{"compound": "(001)-oriented LiScTe₄ surface", "space_group": "No. 14", "system": "13.9 Å film", "method": "PBEsol", "electron affinity [eV]": 4.40}